First-principles data

With DFT (PBE), we obtain for Cr substituting for Mo in WMoS2Se2 in P-6m2 (1 in 4) (remark: doubtful: it includes the strain energy of another functional's geometry) a substitution energy of 0.99 eV. Calculations on the point defect Hf_Nb in TaNbP4 in Cm (1 out of 6) with DFT (PBE) (remark: doubtful: it includes the strain energy of another functional's geometry) yield a substitution energy of -0.11 eV.